First-principles data

In experiments on SnO (P4/nmm), the electron affinity is 3.8 eV (printed film about 4 nm thick, UPS). LDA gives a free-standing 2D crystal of romarchite (SnO) (3L) an electron affinity of 3.93 eV. HSE06@PBE predicts that the (010) surface of TaNbO₅ [#11] (film thickness 7.7 Å) has an electron affinity of 3.31 eV.